Simulation summary

MnCo2Al3 (P4/mmm); SOGGA; minimum optical phonon frequency ω_min at the Γ point (imaginary modes negative) 172.1 cm⁻¹
orthorhombic ordered Be2Zr0.5Ti0.5 (#71), +1% (001) biaxial strain, out-of-plane dimension fixed; HSE06; theoretical electronic band gap 0.00 eV
orthorhombic Sc3NiCu2 (#65), -1.5% (001) biaxial strain; r²SCAN+rVV10; average DOS within approximately ±0.2 eV of the Fermi level 0.641 states/eV per atom; average in-plane stress (tensile positive) -2.200 GPa
orthorhombic Mn2CoSn3 (#65); r²SCAN; atomic volume 19.3 A^3/atom
trigonal LaPtI (#164), +0.75% (0001) biaxial strain; r²SCAN+D3(BJ); minimum optical phonon frequency ω_min at the Γ point (imaginary modes negative) 42.76 cm⁻¹
MgAg2SnTe4 (I-4), +1.2% uniaxial strain along [100]; HSE06; minimum optical phonon frequency ω_min at the Γ point (imaginary modes negative) 30.87 cm⁻¹
tetragonal TaCoPtZn (#119); PBEsol; enthalpy of formation -0.42 eV atom⁻¹
orthorhombic Cd3Hg2S4Te (#44), +1.5% (100) biaxial strain; PBEsol; minimum optical phonon frequency ω_min at the Γ point (imaginary modes negative) 18.99 cm⁻¹
trigonal Ba2PbS3 (#164); r²SCAN+SOC; conduction-band effective mass 0.41 m_0
triclinic SrAuF5 (#2); PBEsol; enthalpy of formation -2.27 eV atom⁻¹
wurtzite ZnTe (#186), [1-100]–[11-20] shear strain: +5.4%; Stillinger-Weber (force field); strain energy Es 5.407 meV/atom; τ_shear 1.176 GPa
orthorhombic NbNi2 (#71); r²SCAN; mass density 9.059 g cm⁻³; average nearest-neighbour interatomic distance 2.572 angstrom; a 2.808 angstrom; lattice constant b 3.485 angstrom; lattice parameter c 7.879 angstrom; average Ni-site bond length (12 nearest neighbors) 2.633 angstrom